Crystal; Symmetry; Method; Result; expt.
α-gadolinium sesquisulfide; -; r2SCAN; "rigidity modulus 39.7 GPa; modulus of elasticity in tension 103 GPa; Poisson's ratio σ 0.29; ρ_calc 6.13 g cm⁻³; bulk modulus (K) 81.5 GPa; universal elastic anisotropy (A_U) 0.26"; density 6.187 g/cm³ (single crystal, X-ray)
PdPt2Au; R-3m, rhombohedral; r2SCAN; "average QTAIM charge of Pd 0.13 e; average QTAIM charge of Pt -0.09 e; average QTAIM charge of Au 0.05 e"; -
TiAu2Zn3; C2/m, monoclinic; r2SCAN; formation enthalpy -0.26 eV/atom; -
CoRhP; P4/nmm, tetragonal; r2SCAN; "principal component of the electric field gradient at the cobalt site 0.65 ×10²¹ V/m²; asymmetry parameter η of the Co EFG tensor 0.00; Co quadrupolar coupling constant C_Q (absolute value) 6.59 MHz; maximum cobalt nuclear quadrupole resonance (NQR) frequency 1.41 MHz; principal component of the electric field gradient at the rhodium site -1.15 ×10²¹ V/m²; asymmetry parameter η of the Rh EFG tensor 0.00"; -
NaFeAs2O7; C2, monoclinic; r²SCAN+U; theoretical direct band gap 3.05 eV; -
BiGaIr2S6; P2_1/m, monoclinic; r²SCAN shifted to the HSE06 gap + spin-orbit coupling; "refractive index (589 nm, 21° from c) 3.68; index of refraction at 47° to the a-axis for a wavelength of 589 nm 3.85; refractive index at 589 nm for light polarized along b 4.04"; -
Rh2MnIn; P4/mmm, tetragonal; r2SCAN; "Rh 4d orbital occupancy per atom 8.5; DOS-weighted average of E − E_F over occupied Rh 4d states -2.18 eV; Mn 3d orbital occupancy per atom 5.5; DOS-weighted average of E − E_F over occupied Mn 3d states -2.48 eV; In 5s orbital occupancy per atom 1.0; DOS-weighted average of E − E_F over occupied In 5s states -6.48 eV"; -
Na3PaNp2Te6; C2/m; r²SCAN+rVV10; theoretical VBM–CBM gap 0.00 eV; -
Sr2Ni(SeO3)2Cl2; P21/c; r²SCAN+U; magnetic moment per atom 0.00 μB per atom; -
Na2LaBiSe4; P2/m, monoclinic; r²SCAN+rVV10; "principal component of the electric field gradient at the lanthanum site 2.69 ×10²¹ V/m²; asymmetry parameter η of the La EFG tensor 0.09; La quadrupolar coupling constant C_Q (absolute value) 13.4 MHz; maximum lanthanum nuclear quadrupole resonance (NQR) frequency 2.87 MHz; principal component of the electric field gradient at the bismuth site 2.89 ×10²¹ V/m²; asymmetry parameter η of the Bi EFG tensor 0.61"; -
Sr2PdGa5; Cmcm; r2SCAN; "Pd 4d orbital occupancy per atom 9.5; DOS-weighted average of E − E_F over occupied Pd 4d states -2.89 eV; Ga 4s orbital occupancy per atom 1.2; DOS-weighted average of E − E_F over occupied Ga 4s states -6.13 eV; Ga 4p orbital occupancy per atom 2.3; DOS-weighted average of E − E_F over occupied Ga 4p states -2.90 eV"; -
PdCu4Ge; C2/m, monoclinic; HSE06; theoretical VBM–CBM gap 0.00 eV; -